We ran DFT (r2SCAN) on Be in an interstitial position (Be_i) in HfTaN in P4/nmm, tetragonal and found that its change of the cell's net moment with one Be atom added is 0.00 μB. When interstitial Be in Ni3B in Pnma is calculated with DFT (r2SCAN), the change of the cell's net moment with one Be atom added is 0.00 μB.